[optPBE-vdW] Zn7S5SeTe [R3m, no. 160], +1.5% uniaxial strain along [0001] (remark: doubtful: the gap is so narrow that the bands may be crossed or inverted): theoretical E_g (direct) = 0.073 eV
[HSE06] Zn4In2AsPN8 [Pm]: theoretical E_g (direct) = 2.640 eV
[mBJ] LiSr2AuO4 (lithium strontium gold oxide) [P4/mmm, no. 123], -2% biaxial strain in the (001) plane: theoretical E_g (direct) = 2.754 eV
[HSE06] SrMg2P2O8 [R-3, no. 148], on the lattice of SrMg2As2O8: theoretical E_g (direct) = 6.729 eV
[evGW0@r2SCAN] Ba3Y2MoO9 (barium yttrium molybdenum oxide) [P-3m1, no. 164]: theoretical E_g (direct) = 4.054 eV
[LC-ωPBE] body-centered cubic sulfur hexafluoride: theoretical E_g (direct) = 15.29 eV
[r2SCAN+rVV10] C6H10Cl4N4Ni [P-1, no. 2]: theoretical E_g (direct) = 1.293 eV
[evGW@r2SCAN] ordered Ta1.5Nb0.5O5 [Cm, no. 8], -1.6% biaxial strain in the (001) plane: theoretical E_g (direct) = 4.608 eV
[HSE06] wurtzite-stannite Cu2HgGeS4 [Pmn2_1, no. 31], at 8 GPa: theoretical E_g (direct) = 1.581 eV; vs experiment: Cu2HgGeS4 (high-temperature orthorhombic, Pmn21) at ambient pressure: band gap 1.6 eV
[B1WC] Bi2Sb2STe5 [P2/m], +1% biaxial strain in the (001) plane: theoretical E_g (direct) = 0.557 eV
[evGW0@PBEsol] Ba2SrTa2O8 (barium strontium tantalum oxide) [R-3m, no. 166], on the lattice of Ba2SrV2O8: theoretical E_g (direct) = 6.465 eV
[DD-PBE0] MgSnF6 (magnesium hexafluorostannate) [R-3, no. 148]: theoretical E_g (direct) = 11.60 eV
[WC] LaLuAl2O6 [P-3m1]: theoretical E_g (direct) = 3.641 eV
[HSE06@PBE] ordered Ga0.375Al0.625As [Cm, no. 8], Cm order with 58% unlike pairs: theoretical E_g (direct) = 1.843 eV
[DD-r2SCANH] C6Al2Cl10N2S4 [P-1, no. 2], at 1.5 GPa: theoretical E_g (direct) = 2.354 eV
[B3PW91] P2-NaCoO2 [P63/mmc], +3% shear strain between [1-100] and [0001]: theoretical E_g (direct) = 4.132 eV